1. CaYAsS [P4/mmm], (110)-oriented surface, 8.5 Å film: DFT (PBEsol) electron affinity 3.62 eV
2. MgCdZnO3 (magnesium cadmium zinc oxide) [Cm], (010)-oriented surface, 6.6 Å film: r2SCAN+D3(BJ) electron affinity 4.02 eV
3. BaZnAsF [P4/nmm]: SevenNet-l3i5 (machine-learned potential) formation energy -1.91 eV/atom
4. HfMoC (hafnium molybdenum carbide) [P31m], C-site B (B(C)) (site 1 of 2), 1 in 9: DFT (PBEsol) density of states within about 0.4 eV of the Fermi level 0.542 states/eV per atom
5. SiH [P-3m1], 2D sheet, 1 layer: HSE06@PBE electron affinity 2.59 eV
6. NiPdSi2 (nickel palladium silicide) [Pmn2_1], (100)-oriented surface, 6.8 Å film: AM05 (remark: doubtful: it includes the strain energy of another functional's geometry) surface energy 1.90 J/m2
7. BaAl4 [I4/mmm], (100) surface, 9.0 Å film: PET-OMAD-S (machine-learned potential) surface energy 0.79 J/m2
8. intermetallic RuCoNi [P2_1/m], (100)-oriented surface, 8.7 Å film: DFT (PBEsol) mean distance to the nearest neighbour 2.439 Å, distance between the film's outermost nuclei 7.702 Å, shortest distance between two atoms 2.417 Å